| Formula | Space group | Method | Result |
|---|---|---|---|
| orthorhombic Sc6AuC4 | Cmcm | r²SCAN | imaginary part of the dielectric constant due to interband transitions at 3 eV 8.8; imaginary part of the dielectric constant due to interband transitions at 5 eV 6.9 |
| La2CoCu | P4/mmm | r²SCAN | imaginary part of the dielectric constant due to interband transitions at 3 eV 14; imaginary part of the dielectric constant due to interband transitions at 5 eV 8.6 |
| cubic RhPdAuSn | F-43m | r²SCAN | imaginary part of the dielectric constant due to interband transitions at 3 eV 10; imaginary part of the dielectric constant due to interband transitions at 5 eV 7.6 |
| hexagonal La3RhAl3Ge2 | P-62m | r²SCAN | imaginary part of the dielectric constant due to interband transitions at 3 eV 20; imaginary part of the dielectric constant due to interband transitions at 5 eV 7.8 |
| hexagonal Sc6AlAs2 | P-62m | r²SCAN | imaginary part of the dielectric constant due to interband transitions at 0.5 eV 32; imaginary part of the dielectric constant due to interband transitions at 0.75 eV 24; imaginary part of the dielectric constant due to interband transitions at 1 eV 16; imaginary part of the dielectric constant due to interband transitions at 1.25 eV 16; imaginary part of the dielectric constant due to interband transitions at 1.5 eV 22; imaginary part of the dielectric constant due to interband transitions at 2 eV 18 |
| K2CoBr6 | R-3m | r²SCAN+U+rVV10 | imaginary part of the dielectric constant due to interband transitions at 0.5 eV 12; imaginary part of the dielectric constant due to interband transitions at 0.75 eV 16; imaginary part of the dielectric constant due to interband transitions at 1 eV 9.6; imaginary part of the dielectric constant due to interband transitions at 1.25 eV 2.8; imaginary part of the dielectric constant due to interband transitions at 1.5 eV 1.1; imaginary part of the dielectric constant due to interband transitions at 2 eV 0.64 |
| tetragonal YScAs | I4/mmm | r²SCAN | imaginary part of the dielectric constant due to interband transitions at 0.5 eV 17; imaginary part of the dielectric constant due to interband transitions at 0.75 eV 14; imaginary part of the dielectric constant due to interband transitions at 1 eV 17; imaginary part of the dielectric constant due to interband transitions at 1.25 eV 16; imaginary part of the dielectric constant due to interband transitions at 1.5 eV 14; imaginary part of the dielectric constant due to interband transitions at 2 eV 9.4 |
| tetragonal Zr3Zn4 | I4/mmm | r²SCAN | imaginary part of the dielectric constant due to interband transitions at 3 eV 17; imaginary part of the dielectric constant due to interband transitions at 5 eV 9.0 |
| orthorhombic YMg5In6 | Immm | r²SCAN | imaginary part of the dielectric constant due to interband transitions at 3 eV 12; imaginary part of the dielectric constant due to interband transitions at 5 eV 2.6 |
| Ag3ZnAl6 | P-3m1 | r²SCAN | imaginary part of the dielectric constant due to interband transitions at 3 eV 9.8; imaginary part of the dielectric constant due to interband transitions at 5 eV 2.3 |
| tetragonal Ca2Pt4InAl3 | P-4m2 | r²SCAN | imaginary part of the dielectric constant due to interband transitions at 0.5 eV 104; imaginary part of the dielectric constant due to interband transitions at 0.75 eV 64; imaginary part of the dielectric constant due to interband transitions at 1 eV 38; imaginary part of the dielectric constant due to interband transitions at 1.25 eV 28; imaginary part of the dielectric constant due to interband transitions at 1.5 eV 21; imaginary part of the dielectric constant due to interband transitions at 2 eV 12 |
| cubic RhIrCuGe | F-43m | r²SCAN | imaginary part of the dielectric constant due to interband transitions at 0.5 eV 13; imaginary part of the dielectric constant due to interband transitions at 0.75 eV 17; imaginary part of the dielectric constant due to interband transitions at 1 eV 24; imaginary part of the dielectric constant due to interband transitions at 1.25 eV 24; imaginary part of the dielectric constant due to interband transitions at 1.5 eV 25; imaginary part of the dielectric constant due to interband transitions at 2 eV 18 |
| tetragonal Hf2Cu2Al | P4/mbm | r²SCAN | imaginary part of the dielectric constant due to interband transitions at 0.5 eV 48; imaginary part of the dielectric constant due to interband transitions at 0.75 eV 48; imaginary part of the dielectric constant due to interband transitions at 1 eV 39; imaginary part of the dielectric constant due to interband transitions at 1.25 eV 33; imaginary part of the dielectric constant due to interband transitions at 1.5 eV 30; imaginary part of the dielectric constant due to interband transitions at 2 eV 24 |
| hexagonal HfPdIn | P-62m | r²SCAN | imaginary part of the dielectric constant due to interband transitions at 3 eV 15; imaginary part of the dielectric constant due to interband transitions at 5 eV 11 |
| orthorhombic Nb5Pd | Cmmm | r²SCAN | imaginary part of the dielectric constant due to interband transitions at 3 eV 17; imaginary part of the dielectric constant due to interband transitions at 5 eV 14 |
| Mg6Pd5Sb | Immm | r²SCAN | imaginary part of the dielectric constant due to interband transitions at 0.5 eV 115; imaginary part of the dielectric constant due to interband transitions at 0.75 eV 60; imaginary part of the dielectric constant due to interband transitions at 1 eV 37; imaginary part of the dielectric constant due to interband transitions at 1.25 eV 21; imaginary part of the dielectric constant due to interband transitions at 1.5 eV 18; imaginary part of the dielectric constant due to interband transitions at 2 eV 15 |
| orthorhombic NbRhSi | Pnma | r²SCAN | imaginary part of the dielectric constant due to interband transitions at 3 eV 18; imaginary part of the dielectric constant due to interband transitions at 5 eV 9.6 |
| orthorhombic Y4InSe3 | Cmmm | r²SCAN+rVV10 | imaginary part of the dielectric constant due to interband transitions at 3 eV 6.2; imaginary part of the dielectric constant due to interband transitions at 5 eV 6.3 |
| tetragonal KLiSe2 | I-42d | r²SCAN+rVV10 | imaginary part of the dielectric constant due to interband transitions at 3 eV 1.5; imaginary part of the dielectric constant due to interband transitions at 5 eV 1.4 |
| tetragonal MgPd6As | P4/mmm | r²SCAN | imaginary part of the dielectric constant due to interband transitions at 3 eV 13; imaginary part of the dielectric constant due to interband transitions at 5 eV 6.1 |
| cubic GaCr2Se4 | Fd-3m | r²SCAN | imaginary part of the dielectric constant due to interband transitions at 3 eV 4.9; imaginary part of the dielectric constant due to interband transitions at 5 eV 7.1 |
| cubic ZrRhPdSn | F-43m | r²SCAN | imaginary part of the dielectric constant due to interband transitions at 0.5 eV 29; imaginary part of the dielectric constant due to interband transitions at 0.75 eV 31; imaginary part of the dielectric constant due to interband transitions at 1 eV 33; imaginary part of the dielectric constant due to interband transitions at 1.25 eV 18; imaginary part of the dielectric constant due to interband transitions at 1.5 eV 13; imaginary part of the dielectric constant due to interband transitions at 2 eV 14 |
| rhombohedral LaZrAs2 | R-3m | r²SCAN | imaginary part of the dielectric constant due to interband transitions at 0.5 eV 13; imaginary part of the dielectric constant due to interband transitions at 0.75 eV 8.2; imaginary part of the dielectric constant due to interband transitions at 1 eV 8.1; imaginary part of the dielectric constant due to interband transitions at 1.25 eV 6.2; imaginary part of the dielectric constant due to interband transitions at 1.5 eV 5.8; imaginary part of the dielectric constant due to interband transitions at 2 eV 9.4 |
| EuAgSb | P63/mmc | r²SCAN+rVV10 | imaginary part of the dielectric constant due to interband transitions at 3 eV 13; imaginary part of the dielectric constant due to interband transitions at 5 eV 8.5 |